Computed values

- CaY2Cu2AgIn3 in Amm2: DFT-r2SCAN calcium electric field gradient (Vzz) -0.89 ×10²¹ V/m², Ca quadrupolar asymmetry parameter ηQ 0.01, size of the Ca NMR quadrupolar coupling CQ 0.875 MHz, Ca NQR frequency ν_NQR (highest line) 0.188 MHz, yttrium electric field gradient (Vzz) 1.77 ×10²¹ V/m², Y quadrupolar asymmetry parameter ηQ 0.07
- CuZn2F6 in P42/mnm: r2SCAN+U copper electric field gradient (Vzz) 30.4 ×10²¹ V/m², Cu quadrupolar asymmetry parameter ηQ 0.20, size of the Cu NMR quadrupolar coupling CQ 162 MHz, Cu NQR frequency ν_NQR (highest line) 81.5 MHz, zinc electric field gradient (Vzz) -3.84 ×10²¹ V/m², Zn quadrupolar asymmetry parameter ηQ 0.75
- C12H9ClN2O4 in P-1: r2SCAN+rVV10 chlorine electric field gradient (Vzz) 0.86 ×10²¹ V/m², Cl quadrupolar asymmetry parameter ηQ 0.58, size of the Cl NMR quadrupolar coupling CQ 1.70 MHz, Cl NQR frequency ν_NQR (highest line) 0.894 MHz
- K2PbO3 in Cmc21: DFT-r2SCAN potassium electric field gradient (Vzz) -0.57 ×10²¹ V/m², K quadrupolar asymmetry parameter ηQ 0.40, size of the K NMR quadrupolar coupling CQ 0.836 MHz, K NQR frequency ν_NQR (highest line) 0.429 MHz, lead electric field gradient (Vzz) -20.6 ×10²¹ V/m², Pb quadrupolar asymmetry parameter ηQ 0.29
- YMnCoSi2 in I-4m2: DFT-r2SCAN cobalt electric field gradient (Vzz) 1.49 ×10²¹ V/m², Co quadrupolar asymmetry parameter ηQ 0.00, size of the Co NMR quadrupolar coupling CQ 15.2 MHz, Co NQR frequency ν_NQR (highest line) 3.25 MHz, silicon electric field gradient (Vzz) 1.92 ×10²¹ V/m², Si quadrupolar asymmetry parameter ηQ 0.80
- K5BiO5 in C2/c: DFT-r2SCAN bismuth electric field gradient (Vzz) -7.74 ×10²¹ V/m², Bi quadrupolar asymmetry parameter ηQ 0.65, size of the Bi NMR quadrupolar coupling CQ 79.0 MHz, Bi NQR frequency ν_NQR (highest line) 12.7 MHz
- Zr3Ga in I4/mmm: DFT-r2SCAN gallium electric field gradient (Vzz) 1.86 ×10²¹ V/m², Ga quadrupolar asymmetry parameter ηQ 0.00, size of the Ga NMR quadrupolar coupling CQ 7.70 MHz, Ga NQR frequency ν_NQR (highest line) 3.85 MHz
- BaMgGe2 in Pnma: DFT-r2SCAN barium electric field gradient (Vzz) 4.66 ×10²¹ V/m², Ba quadrupolar asymmetry parameter ηQ 0.60, size of the Ba NMR quadrupolar coupling CQ 26.6 MHz, Ba NQR frequency ν_NQR (highest line) 14.1 MHz, magnesium electric field gradient (Vzz) -0.93 ×10²¹ V/m², Mg quadrupolar asymmetry parameter ηQ 0.45
- Ba2NiUO6 in Fm-3m: r2SCAN+U barium electric field gradient (Vzz) 0.00 ×10²¹ V/m², nickel electric field gradient (Vzz) 0.00 ×10²¹ V/m², uranium electric field gradient (Vzz) 0.00 ×10²¹ V/m², oxygen electric field gradient (Vzz) 2.79 ×10²¹ V/m², O quadrupolar asymmetry parameter ηQ 0.00, size of the O NMR quadrupolar coupling CQ 1.73 MHz
- CaLa4Co2 in P-1: DFT-r2SCAN calcium electric field gradient (Vzz) -1.47 ×10²¹ V/m², Ca quadrupolar asymmetry parameter ηQ 0.39, size of the Ca NMR quadrupolar coupling CQ 1.45 MHz, Ca NQR frequency ν_NQR (highest line) 0.307 MHz, cobalt electric field gradient (Vzz) 10.8 ×10²¹ V/m², Co quadrupolar asymmetry parameter ηQ 0.19
- NaPbAuS2 in P2/c: r2SCAN+rVV10 sodium electric field gradient (Vzz) -0.33 ×10²¹ V/m², Na quadrupolar asymmetry parameter ηQ 0.82, size of the Na NMR quadrupolar coupling CQ 0.835 MHz, Na NQR frequency ν_NQR (highest line) 0.462 MHz, lead electric field gradient (Vzz) -10.0 ×10²¹ V/m², Pb quadrupolar asymmetry parameter ηQ 0.92
- FeNiAl2 in P4/mmm: DFT-r2SCAN aluminum electric field gradient (Vzz) -0.96 ×10²¹ V/m², Al quadrupolar asymmetry parameter ηQ 0.98, size of the Al NMR quadrupolar coupling CQ 3.41 MHz, Al NQR frequency ν_NQR (highest line) 0.905 MHz